r2SCAN run on orthorhombic TiCu2 (100) surface [Cmcm, orthorhombic], Cu-terminated, with Ti beneath finished: outward relaxation of surface Cu atoms relative to the slab center = 0.03 Å
r2SCAN run on Ba2YAg5S6 [C2/m], (10-1) surface, ending in Ag over Ag, from the bulk band edges finished: ionisation energy = 4.60 eV
r2SCAN run on LaLu0.5Rh0.5O3 [Pnma, orthorhombic], random solid solution finished: ΔEf = -3.07 eV atom⁻¹
r2SCAN+U run on hexagonal cuprous chromite (CuCrO2) [P63/mmc, hexagonal], (11-20) surface plane, CuCrO2-terminated, with CuCrO2 beneath, from the bulk band edges finished: ionisation energy = 4.62 eV